Calculated properties

| crystal | symmetry | functional | result |
|---|---|---|---|
| YLa2Tl3S6 | C2/m | r2SCAN+rVV10 | electron mass (at 6° from the normal to the bc plane) 0.77 m_e; electron mass (along b) 1.3 m_e; electron mass (at 6° from c) 1.9 m_e |
| Mg4CuO5 | C2/m | r²SCAN | electron mass (along b) 1.3 m_e; electron mass (at 13° from [10−1]) 36 m_e |
| MnRaSbF | P4/nmm | r2SCAN+rVV10 | electron mass (in the ab plane) 1.7 m_e; electron mass (along c) 3.4 m_e |
| CuF2·2H2O | C2/m | r2SCAN+rVV10 | electron mass (along b) 15 m_e; electron mass (at 30° from the normal to the ab plane) 24 m_e |
| MoCa2O4 | Pbca | r2SCAN+U | electron mass (along b) 5.6 m_e; electron mass (along a) 6.0 m_e; electron mass (along c) 29 m_e |
| C6H14ClNO6 | P21 | r2SCAN+rVV10 | electron mass (along b) 8.3 m_e; electron mass (along a) 12 m_e |
| C12H13NO6 | P-1 | r2SCAN+rVV10 | electron mass (at 29° from [10−1]) 3.5 m_e; electron mass (at 3° from [111]) 8.7 m_e; electron mass (at 13° from [1−11]) 20 m_e |
| Tl2PbZnF6 | R-3 | r²SCAN | electron mass (in the ab plane) 1.5 m_e; electron mass (along c) 0.51 m_e |
| Bi7Nb3O18 | P1 | r²SCAN | electron mass (along b) 0.88 m_e |
| C22H16N2O14 | P-1 | r2SCAN+rVV10 | electron mass (at 9° from c) 17 m_e |
| C24H24MnN6O4 | P-1 | r2SCAN+rVV10 | electron mass (at 2° from b) 1.8 m_e; electron mass (at 6° from the normal to the bc plane) 15 m_e |
| strontium metaniobate (SrNb2O6) | C2/m | r²SCAN | electron mass (along b) 0.61 m_e; electron mass (at 4° from the normal to the bc plane) 1.6 m_e; electron mass (at 4° from c) 6.7 m_e |
| herderite (CaBePO4F) | - | r²SCAN | electron mass (at 31° from [101]) 0.59 m_e; electron mass (along b) 0.66 m_e; electron mass (at 7° from [10−1]) 0.68 m_e |
| MnAl2Sb2P6O24 | R-3 | r2SCAN+U | electron mass (in the ab plane) 1.1 m_e; electron mass (along c) 1.1 m_e |
| CdPb2Cs3Br9 | P-3m1 | r2SCAN+rVV10 | electron mass (in the ab plane) 0.29 m_e; electron mass (along c) 0.28 m_e |
| lithium tantalate (LiTaO3) | Cmcm | r²SCAN | electron mass (along b) 0.36 m_e; electron mass (along c) 0.41 m_e; electron mass (along a) 8.6 m_e |
| TiSc3Ag3Se8 | R-3m | r²SCAN | electron mass (in the ab plane) 1.3 m_e; electron mass (along c) 2.9 m_e |
| PuRhSrO6 | P-31c | r²SCAN | electron mass (in the ab plane) 4.4 m_e |
| AmSc2Ba3O9 | P-3m1 | r²SCAN | electron mass (in the ab plane) 7.7 m_e; electron mass (along c) 12 m_e |
| Tl3K3GeBr8 | R-3m | r2SCAN+rVV10 | electron mass (in the ab plane) 0.82 m_e; electron mass (along c) 0.46 m_e |
| HgGeS3 | P-1 | r2SCAN+rVV10 | electron mass (at 7° from [1−11]) 0.48 m_e; electron mass (at 26° from [10−1]) 0.77 m_e; electron mass (at 12° from b) 3.1 m_e |
| mercury(I) monofluorophosphate (Hg2PO3F) | Ibam | r²SCAN | electron mass (along b) 0.24 m_e; electron mass (along c) 0.49 m_e; electron mass (along a) 0.61 m_e |
| MgNi2(SeO3)2Cl2 | C2/m | r2SCAN+U | electron mass (at 21° from the normal to the ab plane) 9.4 m_e; electron mass (at 6° from [10−1]) 24 m_e; electron mass (along b) 36 m_e |
| Cr2Ca3O7 | Cmc21 | r2SCAN+U | electron mass (along a) 15 m_e; electron mass (along b) 19 m_e; electron mass (along c) 19 m_e |
| BaCuCmS3 | Cmcm | r²SCAN | electron mass (along a) 0.41 m_e; electron mass (along b) 0.82 m_e; electron mass (along c) 0.98 m_e |
| YLaNa2O4 | P2/m | r²SCAN | electron mass (along b) 0.59 m_e; electron mass (at 10° from c) 0.75 m_e; electron mass (at 10° from the normal to the bc plane) 0.93 m_e |
| FeTlP3O9 | P1 | r2SCAN+U | electron mass (along [110]) 6.7 m_e; electron mass (normal to the ab plane) 11 m_e |
| CdSiAsP | Cc | r²SCAN | electron mass (at 2° from a) 0.30 m_e; electron mass (along b) 0.31 m_e; electron mass (at 2° from the normal to the ab plane) 0.67 m_e |
| copper germanate (CuGeO3) | P-1 | r²SCAN | electron mass (at 11° from b) 2.9 m_e; electron mass (at 17° from the normal to the bc plane) 4.2 m_e |
| Rh2Te2IBr | Cm | r2SCAN+rVV10 | electron mass (at 11° from [10−1]) 0.34 m_e; electron mass (along b) 0.35 m_e; electron mass (at 29° from the normal to the bc plane) 0.67 m_e |
| LiFrTe | P4/nmm | r2SCAN+rVV10 | electron mass (in the ab plane) 0.26 m_e; electron mass (along c) 0.25 m_e |
| FeAt2 | Ibam | r2SCAN+rVV10 | electron mass (along b) 3.4 m_e; electron mass (along a) 7.6 m_e; electron mass (along c) 8.8 m_e |